Computed values

| Formula | Symmetry | System | Functional | Remark | Result |
|---|---|---|---|---|---|
| In2 O8 Sn1 Te1 | Cmmm | pressurized to 2 GPa | HSE06 hybrid DFT | - | calculated band gap 2.66 eV |
| orthorhombic Ti3Sn | - | - | PET-OMAD-S (machine-learned potential) | - | volume 17.3 Å³/atom |
| Bi1 Cs1 S1 Te1 | R3m | - | PBEsol0+SOC | - | volume 34.2 Å³/atom |
| intermetallic MnPd2In | Fm-3m | (001)-plane biaxial strain: -1.5% | HSE06 hybrid DFT | without LO-TO splitting | top optical phonon 185 cm-1 |
| Ra2LaMoO6 (radium lanthanum molybdenum oxide) | Fm-3m | (001)-plane biaxial strain: -0.5% | SCAN+rVV10 | - | volume 16.1 Å³/atom |
| Ag2UO4 (silver uranium oxide) | I4/mmm | - | HISS+SOC | - | calculated smallest direct gap 3.310 eV; shear modulus (Hill average) 27.93 GPa; Young's modulus (Hill average) 76.74 GPa; elastic constant C11 171.3 GPa; elastic constant C12 71.54 GPa; elastic constant C13 70.05 GPa |
| AgCdIrH6 (silver cadmium iridium hydride) | F-43m | - | GGA-PBEsol | - | lowest optical phonon at the zone centre (negative if imaginary) -372.4 cm⁻¹; mean electronic relative permittivity 6.562; long-wavelength refractive index (mean over directions) 2.562; birefringence (extraordinary less ordinary index) 0.000 |
| O2 Rb1 Sb1 | C2/c | - | HSE06 hybrid DFT | - | calculated band gap 3.27 eV |